Simulation summary

- the aqueous cleavage of the Si-O bond of Si(OSiH3)2(OH)-OH (a cluster model of SiO2) by F⁻ with NH4⁺, 3 further explicit waters, etchant at 1 mol/L, its parts already together, associative path: r2SCAN-D4/SMD//B3LYP-D4 (remark: this method missed its lab check; the change with temperature is unreliable) per-bond log10 TST rate (rate in s⁻¹) for 1 M preassociated etchant at T = 80 °C 3.1
- the aqueous cleavage of the Si-N bond of Si(NH2)(OH)2-N(SiH3)2 (a cluster model of silicon nitride) by OH⁻ with N(CH3)4⁺, 3 further explicit waters, etchant at 1 mol/L, its parts already together, associative path: LC-ωPBE-D3(BJ)/SMD//B3LYP-D4 (remark: this method missed its lab check; the change with temperature is unreliable; ωB97M-V's Si-N barriers are far below those from measured etch rates) per-bond log10 TST rate (rate in s⁻¹) for 1 M preassociated etchant at T = 80 °C 3.5